Computed values

Zn2MgS3 [R3m], Al_Zn center (site 3 of 4), 1-in-16 replacement | PBEsol | calculated widest gap near the Fermi level: 2.095 eV | calculated gap between filled and empty levels: 0.000 eV
VLaGe3 [P63/mmc] | LAK | density of states within about 0.4 eV of the Fermi level: 0.423 states/eV per atom
ZnCdSe2 (010) surface [Cm], 10.3 Å slab | PBEsol | mean distance to the nearest neighbour: 2.464 Å | distance between the film's outermost nuclei: 8.845 Å | shortest distance between two atoms: 2.369 Å
L12 FeNi3 (111) surface, 8.1 Å slab | r²SCAN | magnetic moment: 1.30 μB/atom
Sn2GePb [P3m1], (11-20) surface, 9.0 Å film | PBE (remark: doubtful) | work function: 3.93 eV
PbO [Pmn21], 2D sheet, 1-layer slab | LDA | electron effective mass: 0.31 m_e
half-Heusler SnAuY (110) surface, 11.7 Å slab | HSE06 | work function: 3.91 eV
SnMn3 [P63/mmc] | r²SCAN | magnetic moment: 2.31 μB/atom
Ga2MnTi [Pmmm] | PBE | density of states within about 0.2 eV of the Fermi level: 0.712 states/eV per atom | mean Fermi velocity: 3.208 10⁵ m/s | spin polarisation near the Fermi level: 14.15 % | largest spin moment on one atom: 2.483 μB
Si3C2Ge [Pmm2], Ga_Si center (site 2 of 4), 1-in-12 replacement | PBEsol | lattice constant a: 3.128 Å | lattice constant b: 10.53 Å | lattice constant c: 4.832 Å | mean distance from the doped site to its 2 nearest neighbours: 2.144 Å | change in volume per atom: 1.159 %
TiS3 [P21/m], 2D sheet, 2 layers thick | HSE06 (remark: doubtful: the run may have ended in a false, metastable or unconverged electronic or spin state) | electron affinity: 4.74 eV
GaIn2AsP2 [Cc] | r²SCAN | formation energy: -0.41 eV/atom
ε-Ti2N [P42/mnm], neutral N vacancy, 24-atom cell | r²SCAN | density of states within about 0.4 eV of the Fermi level: 0.559 states/eV per atom
MoW2C3 [P-6m2], Mo_W[0] center, 24-atom cell, μi = μi(pure element) | r²SCAN | formation energy: 0.00 eV
ReMoS2Te2 [Imm2], As_S center (next to 2 Mo and 1 Re), 1-in-8 replacement | PBE | density of states within about 0.4 eV of the Fermi level: 0.461 states/eV per atom
RuNiGeSi [Pmn21], (010) surface, 16.5 Å film | LDA | work function: 4.64 eV